Formula; Case; Method; Lowest Wiberg bond order from Hg to the ligand's carboxyl O; Highest Wiberg bond order from Hg to the ligand's carboxyl O; Wiberg bond order from Hg to water
[Hg(C₃H₂O₄)₂(H₂O)]2- in aqueous media; "distorted seesaw, singlet, ligand bound by 3 carboxyl O; ligand, in any protonation state: malonate"; ωB97M-V/SMD//B3LYP-D4 with no outer waters; 0.09; 0.32; 0.05